CsCl-type VFe by DFT-PBEsol -> C12 199.8 GPa, C44 77.47 GPa, largest on-site spin moment 0.998 μ_B, VRH Poisson's ratio 0.376, vL (polycrystal) 6.342 km s⁻¹, aggregate shear-wave velocity VS 2.825 km s⁻¹ [experiment: ordered moment = 0.91 μB (for Fe, ordered alloy, average Fe moment)]